DFT results

trigonal PbSbTe [#156]; r2SCAN+rVV10; magnetic moment: 0.00 μB per atom
monoclinic BeSi₃B₂₁P₃ [#6]; r²SCAN; magnetic moment: 0.00 μB per atom
tetragonal Nb₃Si₂ [#127]; r²SCAN; magnetic moment: 0.00 μB per atom
Ca5Ga2Sb6 [Pbam]; r²SCAN; magnetic moment: 0.00 μB per atom
cubic Hf₂ZrN₄ [#227]; r²SCAN; magnetic moment: 0.00 μB per atom
trigonal Tb₈P₂Se₇ [#162]; r²SCAN (remark: 4f moments left out); magnetic moment: 0.00 μB per atom
orthorhombic Cs₄NiPdBiP₃ [#38]; r²SCAN; magnetic moment: 0.00 μB per atom
rhombohedral In₂Sb₄Te [#166]; r²SCAN; magnetic moment: 0.00 μB per atom